DFT results

reaction IrO(Cp)* → IrO* + (Cp)* on Ir(111) / RPBE//rev-vdW-DF2 / activation energy (E_a) relative to the adsorbed reactant state 0.52 eV
an O vacancy holding two H in amorphous In-Zn oxide (In:Zn = 1:1), mean over sites / HSE06 (relaxed in HSE06) + transition-state theory with r²SCAN prefactors (remark: a learned potential made the glass; not checked against measurements; a larger cell would probably lower r2SCAN's barrier at most sites) / log10 rate constant (s⁻¹) for the lowest-barrier formation of H₂ from two metal-bound H, q = 0, T = 100 °C -3.4 / log10 rate constant (s⁻¹) for the lowest-barrier formation of H₂ from two metal-bound H, q = 0, T = 250 °C 1.2 / log10 rate constant (s⁻¹) for the lowest-barrier formation of H₂ from two metal-bound H, q = 0, T = 400 °C 3.8
hydroxylated alpha-phase Al₂O₃ (0001) with 15.3 × 10¹⁴ bridging OH groups per cm², C atom (in C6H6N; bonded to H and 2 C; one of 5 alike) of the adsorbed product of the step OH* + aniline → NHPh* + H2O, adsorbed at an areal density of 0.73/nm² / PBEsol ΔSCF on r²SCAN+rVV10 geometries (remark: the product may have lower forms) / binding energy E_b of the carbon 1s level with respect to the vacuum level of the surface without adsorbates (calibrated to one measured line) 288.40 eV
fluorinated m-HfO₂(1̄11) at a coverage of 18.3 F atoms nm⁻², C atom (bonded to O and 2 C; one of 2 alike) of intact adsorbed acetylacetone (enol), adsorbed at an areal density of 0.76/nm² / PBEsol ΔSCF on r²SCAN+rVV10 geometries (remark: its lab check passed, but had no case like this; the surface is metastable, as it has a lower form; a bond of the surface opens) / binding energy E_b of the carbon 1s level with respect to the vacuum level of the surface without adsorbates (calibrated to one measured line) 294.67 eV